Simulation summary

PbZn2SrTeSe3 in Pm, monoclinic / vdW-DF3-opt1 / formation energy -0.83 eV/atom